| Compound | Symmetry | Case | Functional | Remark | Substitution energy [eV] |
|---|---|---|---|---|---|
| Ca2Ni3AgSb4 | P-4m2 | Au dopant on an Ag site (Au(Ag)), substitution level 1/4 | r²SCAN | - | -0.26 |
| BaLaTi2O6 | P4/mmm | Sr dopant on a Ba site (Sr(Ba)), substitution level 1/4 | MACE-MPA-0 (machine-learned potential) | - | -0.16 |
| purple plague (AuAl2) | Fm-3m | Ge substituting for Al, 1 in 16 | PBEsol+D3 | - | 0.67 |
| YRh2Zn3 | P6/mmm | Al dopant on a Zn site (Al(Zn)), substitution level 1/18 | PBEsol | - | -0.73 |
| Zr5Pb3 | P6_3/mcm | Sn dopant on a Pb site (Sn(Pb)), substitution level 1/12 | PBEsol | - | -0.83 |
| YScZn6 | P4/mmm | Ga dopant on a Zn site (Ga(Zn)) (next to 8 Zn), substitution level 1/24 | PET-MAD-S 1.6 (machine-learned potential) | - | 0.02 |
| CuIrS2 | P2_1/m | Pt dopant on an Ir site (Pt(Ir)), substitution level 1/8 | rVV10 | doubtful: it includes the strain energy of another functional's geometry | 0.61 |
| Mo3B2 | P4/mbm | Zn substituting for Mo (6-fold site), 1 in 18 | PET-OMat-S (machine-learned potential) | - | 2.09 |
| L12 AuCu3 | Pm-3m | Pd substituting for Au, 1 in 8 | r²SCAN+rVV10 | doubtful | -0.40 |
| Mg3Y3PtPd2 | P31m | Ag dopant on a Mg site (Ag(Mg)), substitution level 1/9 | HSE06 | - | 0.21 |
| SrIrSi | P213 | As substituting for Si, 1 in 8 | PET-OMAD-S (machine-learned potential) | - | -0.03 |
| BaSi2 | R-3m | As dopant on a Si site (As(Si)) (site 2 of 2), substitution level 1/16 | r²SCAN | - | -0.21 |